Computed values

crystal  space group  method  remark  energy of mixing from Pt8Ag and Pd8Ag in the I4/mmm structure [meV/atom]
Pd₆Pt₂Ag  #71  r2SCAN+SOC  doubtful: it includes the strain energy of another functional's geometry  -24.00